Calculated properties

## Mg5Ni in Pmma
r²SCAN results
interband imaginary permittivity ε″ at 0.5 eV: 146
interband imaginary permittivity ε″ at 0.75 eV: 73
interband imaginary permittivity ε″ at 1 eV: 44
interband imaginary permittivity ε″ at 1.25 eV: 35
interband imaginary permittivity ε″ at 1.5 eV: 27
interband imaginary permittivity ε″ at 2 eV: 21

## La8ZnIn2 in C2/m
r²SCAN results
volume: 33 A^3/atom

## Sn2Ga2Au7Ca in Cmmm, orthorhombic
r²SCAN results
gold 5d occupation number per atom: 9.7
normalized first moment of the occupied Au 5d projected density of states about EF: -4.74 eV
gallium 4s occupation number per atom: 1.4
normalized first moment of the occupied Ga 4s projected density of states about EF: -6.75 eV
gallium 4p occupation number per atom: 2.4
normalized first moment of the occupied Ga 4p projected density of states about EF: -4.18 eV

## AuPt4 in Immm, orthorhombic
r²SCAN results
minimum Pt–Pt interatomic distance: 2.76 angstrom
minimum Au–Au interatomic distance: 2.82 angstrom

## Au3Ag2Ba in Cmcm, orthorhombic
r²SCAN results
principal component of the electric field gradient at the barium site: 5.74 ×10²¹ V/m²
asymmetry parameter η of the Ba EFG tensor: 0.66
magnitude of the Ba quadrupole coupling constant: 32.7 MHz
highest ν_NQR(Ba): 17.5 MHz
principal component of the electric field gradient at the silver site: -4.41 ×10²¹ V/m²
asymmetry parameter η of the Ag EFG tensor: 0.85

## Li2MnUTe4 in P2/m
r2SCAN+rVV10 results
volume: 27 A^3/atom

## Zn12Ca in I4/mmm, tetragonal
r²SCAN results
interband imaginary permittivity ε″ at 3 eV: 13
interband imaginary permittivity ε″ at 5 eV: 3.5

## Tl2FeTiO6 in R3
r2SCAN+U results
density of states at the Fermi energy: 0.14 per eV per atom

## Sc6SiTe3S2 in C2/m, monoclinic
r²SCAN results
dNN(Sc–Si): 2.62 angstrom
dNN(Sc–S): 2.65 angstrom
dNN(Sc–Te): 2.97 angstrom

## CuV2Te4 in Fd-3m
HSE06 results
theoretical band-gap energy: 0.0 eV

## SnZrSc in P4/nmm, tetragonal
r²SCAN results
mean Bader effective charge QB of Sc: 1.46 e
mean Bader effective charge QB of Zr: 0.50 e
mean Bader effective charge QB of Sn: -1.97 e

## Hf4CoRu3 in Pmmm
r²SCAN results
DOS at the Fermi level (SOC included): 0.36 per eV per atom
cohesive energy per atom with spin-orbit coupling (SOC): 6.62 eV/atom

## TaV6Al in Amm2
r²SCAN results
volume scaling exponent of the magnetic moment: 11.0
modulus of hydrostatic compression: 151 GPa

## RuAg3O3F3 in R3, rhombohedral
r²SCAN results
orbital-resolved DOS at EF for Ag 4d (eV⁻¹ per Ag atom): 0.27
orbital-resolved DOS at EF for Ru 4d (eV⁻¹ per Ru atom): 1.16
orbital-resolved DOS at EF for O 2p (eV⁻¹ per O atom): 0.55
orbital-resolved DOS at EF for F 2p (eV⁻¹ per F atom): 0.052

## InFeBa2O5 in Cmc2_1, orthorhombic
r2SCAN+U results
B0: 81 GPa

## InPd2Sm2 in P4/mbm, tetragonal
r²SCAN results
spectral reflectance R(λ) at 450 nm: 48 %
spectral reflectance R(λ) at 550 nm: 46 %
spectral reflectance R(λ) at 633 nm: 50 %
spectral reflectance R(λ) at 650 nm: 50 %

## La4C2Cl5 in Immm, orthorhombic
r2SCAN+rVV10 results
interband imaginary permittivity ε″ at 0.5 eV: 6.4
interband imaginary permittivity ε″ at 0.75 eV: 0.90
interband imaginary permittivity ε″ at 1 eV: 1.7
interband imaginary permittivity ε″ at 1.25 eV: 2.6
interband imaginary permittivity ε″ at 1.5 eV: 1.8
interband imaginary permittivity ε″ at 2 eV: 2.9

## IrPSe in Pbca
r²SCAN results
splitting of the top two valence bands: 0.00 eV

## CaSeO4 in P6422
r²SCAN results
E_form: -1.8 eV/atom
measured: CaSeO4 (phase not stated): formation enthalpy = -265.25 kcal/mol (298 K)

## Ni4Sr2GeP3 in P4mm, tetragonal
r²SCAN results
principal component of the electric field gradient at the germanium site: 10.2 ×10²¹ V/m²
asymmetry parameter η of the Ge EFG tensor: 0.00
magnitude of the Ge quadrupole coupling constant: 48.3 MHz
highest ν_NQR(Ge): 8.05 MHz

## IrSc2YO8 in Cmmm, orthorhombic
r²SCAN results
stiffness coefficient c44: 65.4 GPa
stiffness coefficient c55: 63.5 GPa
stiffness coefficient c66: 22.3 GPa

## defect chalcopyrite Al2ZnTe4
r2SCAN+rVV10 results
basal-plane hole effective mass: 0.64 m₀
hole mass parallel to the c-axis: 0.67 m₀

## Hf7S12 in P-1, triclinic
r²SCAN results
mean atoms-in-molecules (AIM) basin volume for Hf: 12.5 Å3
mean atoms-in-molecules (AIM) basin volume for S: 26.4 Å3

## GaSiTe3 in C2/m, monoclinic
r2SCAN+rVV10 results
principal component of the electric field gradient at the gallium site: -4.28 ×10²¹ V/m²
asymmetry parameter η of the Ga EFG tensor: 0.02
magnitude of the Ga quadrupole coupling constant: 17.7 MHz
highest ν_NQR(Ga): 8.84 MHz
principal component of the electric field gradient at the silicon site: -0.31 ×10²¹ V/m²
asymmetry parameter η of the Si EFG tensor: 0.99

## Cu2CoSc5 in Pbam, orthorhombic
r²SCAN results
mean atoms-in-molecules (AIM) basin volume for Sc: 12.9 Å3
mean atoms-in-molecules (AIM) basin volume for Co: 29.1 Å3
mean atoms-in-molecules (AIM) basin volume for Cu: 26.9 Å3

## L11 PtCo
r²SCAN results
saturation magnetization: 0.97 T
spin polarisation at the Fermi level: -62 %
measured: PtCo (tetragonal, P4/mmm): saturation magnetisation = 1 T

## Hf6MnSb2 in P-62m
r²SCAN results
mean Bader effective charge QB of Hf: 0.94 e
mean Bader effective charge QB of Mn: -1.93 e
mean Bader effective charge QB of Sb: -1.85 e

## SnGa5Ca5 in P-6m2, hexagonal
r²SCAN results
interband imaginary permittivity ε″ at 0.5 eV: 21
interband imaginary permittivity ε″ at 0.75 eV: 31
interband imaginary permittivity ε″ at 1 eV: 23
interband imaginary permittivity ε″ at 1.25 eV: 33
interband imaginary permittivity ε″ at 1.5 eV: 32
interband imaginary permittivity ε″ at 2 eV: 23

## ScCsSiS4 in P2_1/m, monoclinic
r2SCAN+rVV10 results
theoretical smallest direct gap: 2.29 eV

## PrCuPb in P63/mmc
r²SCAN results
principal component of the electric field gradient at the copper site: 4.67 ×10²¹ V/m²
asymmetry parameter η of the Cu EFG tensor: 0.00
magnitude of the Cu quadrupole coupling constant: 24.8 MHz
highest ν_NQR(Cu): 12.4 MHz

## BiTlRbCs in Imm2, orthorhombic
r2SCAN+rVV10 results
magnitude of the Rb quadrupole coupling constant: 3.84 MHz
highest ν_NQR(Rb): 1.93 MHz
principal component of the electric field gradient at the thallium site: 52.2 ×10²¹ V/m²
asymmetry parameter η of the Tl EFG tensor: 0.03
principal component of the electric field gradient at the bismuth site: 5.96 ×10²¹ V/m²
asymmetry parameter η of the Bi EFG tensor: 0.32

## C16H12N2S4 in P-1, triclinic
r2SCAN+rVV10 results
splitting of the top two valence bands: 0.08 eV